formula	space group	case	theory	result
ordered Sn₀.₄Si₀.₆	Cm	neutral point defect Hᵢ, cell size N_atoms = 30	r2SCAN+SOC	density of states N(E) averaged over approximately E_F ± 0.4 eV 0.130 states/eV per atom
HfNi₆Sb	P4/mmm	neutral point defect V_Sb, cell size N_atoms = 32	r2SCAN+rVV10	density of states N(E) averaged over approximately E_F ± 0.4 eV 0.770 states/eV per atom
CrCo₂GaC	P4/mmm	neutral point defect V_Ga, cell size N_atoms = 30	HSE06 hybrid DFT	density of states N(E) averaged over approximately E_F ± 0.4 eV 0.215 states/eV per atom; spin polarization near the Fermi level 25.84 %; cell spin magnetic moment 31.67 μB; largest on-site spin moment 2.428 μB
ZrNi₁₂	I4/mmm	neutral point defect V_Ni (12-fold site), cell size N_atoms = 26	GGA-PBEsol	density of states N(E) averaged over approximately E_F ± 0.4 eV 1.568 states/eV per atom; spin polarization near the Fermi level -40.22 %; cell spin magnetic moment 8.572 μB; largest on-site spin moment 0.486 μB
WMo₁₁	Immm	-	DFT-LDA	density of states N(E) averaged over approximately E_F ± 0.4 eV 0.665 states/eV per atom
Zr₂V₃Cr	R3̄m	-	mBEEF	density of states N(E) averaged over approximately E_F ± 0.4 eV 1.326 states/eV per atom
Ni₂₃AsSi₈	P4/mmm	-	HSE06 hybrid DFT	density of states N(E) averaged over approximately E_F ± 0.4 eV 0.366 states/eV per atom
Li₃LaNb₄O₁₂	Im3̄	-	BEEF-vdW	density of states N(E) averaged over approximately E_F ± 0.4 eV 0.207 states/eV per atom
Rh3In3Ga	R-3m	Ag substituting for In, 16.7% Ag	GGA-PBEsol	density of states N(E) averaged over approximately E_F ± 0.4 eV 0.462 states/eV per atom
BaSrPt₂Ga₂	P3̄m1	point defect La_Ba, substitution level 1/4	GGA-PBEsol	density of states N(E) averaged over approximately E_F ± 0.4 eV 0.647 states/eV per atom
SrPt₂GaAl	I4̄m2	-	TM	density of states N(E) averaged over approximately E_F ± 0.4 eV 0.460 states/eV per atom
Ti₄MoAl₃	Cm	neutral point defect Ti_Al (next to 3 Al, 2 Mo and 7 Ti), cell size N_atoms = 32	r2SCAN+D3(BJ)-ATM	density of states N(E) averaged over approximately E_F ± 0.4 eV 0.816 states/eV per atom